Computed values

C₂TaV (P4/mmm), (1 1 0) surface, thickness t = 4.3 Å / PBEsol / E_vac − E_F: 3.67 eV
h-BN-type MgO, V_Mg[0] defect, 32-atom host supercell / PBE+D3(BJ) (remark: doubtful) / total spin moment m_s of the cell: 2 μ_B